Computed values

DFT (r2SCAN) run on Rh5Zn4Al [P4/mmm, tetragonal] finished: width of the hyperbolic region = 0.00 eV, mean imaginary part of the interband dielectric function from 800 to 2500 nm = 16
DFT (r2SCAN) run on HfNb2Ge [Cmcm, orthorhombic] finished: width of the hyperbolic region = 0.00 eV, mean imaginary part of the interband dielectric function from 800 to 2500 nm = 47
DFT (r2SCAN) run on Au5GeBi [P4/mmm, tetragonal] finished: width of the hyperbolic region = 0.00 eV, mean imaginary part of the interband dielectric function from 800 to 2500 nm = 45
DFT (r2SCAN) run on Y2ZrGa9 [P4/mmm, tetragonal] finished: width of the hyperbolic region = 0.00 eV, mean imaginary part of the interband dielectric function from 800 to 2500 nm = 38
DFT (r2SCAN) run on CaMg4Ga2 [Cmmm] finished: width of the hyperbolic region = 0.00 eV, mean imaginary part of the interband dielectric function from 800 to 2500 nm = 32
DFT (r2SCAN) run on NiPdGe [P-62m, hexagonal] finished: width of the hyperbolic region = 0.00 eV, mean imaginary part of the interband dielectric function from 800 to 2500 nm = 31
DFT (r2SCAN) run on GaAl [C2/m, monoclinic] finished: width of the hyperbolic region = 0.00 eV, mean imaginary part of the interband dielectric function from 800 to 2500 nm = 57
DFT (r2SCAN) run on ScNiSn3 [Cmmm, orthorhombic] finished: width of the hyperbolic region = 0.00 eV, mean imaginary part of the interband dielectric function from 800 to 2500 nm = 31